We ran DFT-HSE06 on the complex formed by Fe incorporated on the Ga sublattice and Li incorporated on the Ga sublattice in β-gallium oxide (charge +1, spin 3, on the Ga site with 4 O at a mean 1.84 Å and the Ga site with 6 O at a mean 2.00 Å, about C1 symmetry) and found that its net spin magnetization summed over all Fe sites is 3.56 electrons, its net spin magnetization summed over all Ga sites is -0.01 electrons, its net spin magnetization summed over all Li sites is 0.00 electrons and its net spin magnetization summed over all O sites is 2.45 electrons.